Simulation summary

Within OFR2, a neutral polonium-on-strontium antisite defect (Po_Sr) in Sr2MgPoO6 [C2/m, No. 12] (30-atom cell, from the pure elements) (remark: doubtful: it includes the strain energy of another functional's geometry) is found to have a defect formation energy of 4.9 eV.

Within r²SCAN, a magnesium atom occupying a titanium lattice site (Mg_Ti) in C54-TiSi2 (25% Mg) (remark: doubtful: the average over energy may be far from the value at the Fermi level itself, and can even change the other way) is found to have a D(E) averaged from about 0.4 eV below to about 0.4 eV above EF of 0.338 states/eV per atom.

The (10-10) surface of Y2ZrN3 [P-3m1, No. 164] (11.6 Å film) was studied in PBEsol, where its vacuum work function equals 3.4 eV.

A sulfur atom occupying a nitrogen lattice site (S_N) in OsCd2C6N6 [P-31m, No. 162] (1 in 18) was studied in r2SCAN+rVV10, where its total magnetization of the cell equals 1 Bohr magnetons and its largest atomic spin magnetic moment equals 0.333 Bohr magnetons.

The neutral sulfur vacancy (V_S) (site 1 of 4) in a sheet of Hf3PtS8 (36-atom cell) was studied in HSE06, where its valence band maximum below the vacuum level equals 6.4 eV.

Within GW (G0W0@r2SCAN), InAl3AsSb3 [Pm, No. 6] is found to have a calculated largest eigenvalue gap in the neighborhood of the Fermi level of 0.897 eV and a calculated E_gap (HOMO-LUMO) of 0.897 eV.

Within PBEsol, the neutral manganese vacancy (V_Mn) (11-fold site) in CaMn6As4 [P-6m2, No. 187] (33-atom cell) (remark: not the ground state) is found to have a D(E) averaged from about 0.4 eV below to about 0.4 eV above EF of 0.753 states/eV per atom, a spin polarization around the Fermi energy of -23.50 %, a total magnetization of the cell of 34.82 Bohr magnetons and a largest atomic spin magnetic moment of 2.361 Bohr magnetons.

FePt2Ni [P4/mmm, No. 123] was studied in PBEsol, where its D(E) averaged from about 0.4 eV below to about 0.4 eV above EF equals 0.956 states/eV per atom, its spin polarization around the Fermi energy equals -51.07 % and its largest atomic spin magnetic moment equals 3.172 Bohr magnetons.

Within PBEsol, a (0001)-oriented slab of AsTe2 (about 11 Å thick) is found to have a unit-cell edge length a of 4.134 angstrom, an average distance from each atom to its closest neighbor of 2.886 angstrom and a thickness between the outermost atoms of 8.751 angstrom.

Within r2SCAN+SOC, Mg5HfAu6 [C2/m, No. 12] is found to have a calculated band-gap energy of 0.0 eV.

The (100) surface of Fe4Pt3Pd2 [C2/m, No. 12] (8.0 Å film) was studied in r²SCAN (remark: doubtful), where its spin polarization around the Fermi energy equals -60.78 %.

Within r²SCAN, the (100) surface of GaAl4P2As3 [Imm2] (4.0 Å film) is found to have a calculated band-gap energy of 2.3 eV.